Formula & Case & Method & Remark & Result \\
\hline
Pca2_1 Hf$_{0.5}$Zr$_{0.5}$O$_2$ (010) slab in vacuum (12 cation layers) & polar axis c, Hf and Zr in alternate planes, bare & r2SCAN+rVV10 & the same calculation in HSE06 missed its lab check; the k-mesh can miss a band edge & ionisation energy (from the bulk band edge, mean of both faces) 7.63 eV \\
Pca2_1 HfO$_2$ (010) slab in vacuum (6 cation layers) & polar axis c, in-plane lattice relaxed, with areas as cut, bare & HSE06 on r2SCAN+rVV10 geometries & not checked against measurements; the k-mesh can miss a band edge & ionisation energy (mean of both faces) 8.21 eV; electron affinity (mean of both faces) 2.84 eV; theoretical band gap (counting any surface states) 5.37 eV \\
free-standing (110) slab of tetragonal (P42/nmc) ZrO$_2$ with 8 cation layers & indexed on a 3.6 × 3.6 × 5.2 Å cell, in-plane lattice relaxed, with areas as cut, bare & HSE06 on r2SCAN+rVV10 geometries & this method missed its lab check; the k-mesh can miss a band edge & ionisation energy (from the bulk band edge, mean of both faces) 8.93 eV \\